Calculated properties

AlB2-type scandium diboride, potassium-for-scandium substitution, substitution level 1/8 by r2SCAN meta-GGA => substitution energy 7.2 eV
CsGdMnSe₃ [Cmcm], antimony-for-selenium substitution (next to 2 Mn), substitution level 1/18 by r2SCAN meta-GGA (remark: not the ground state; doubtful) => substitution energy 2.9 eV
Mg2IrCuO6 [R3], Ni substituting for Cu, 1 in 4 by GGA-PBEsol => substitution energy -0.7 eV
3R-gallium monoselenide, iridium-for-selenium substitution (site 1 of 2), substitution level 1/14 by r2SCAN+rVV10 => substitution energy 3.6 eV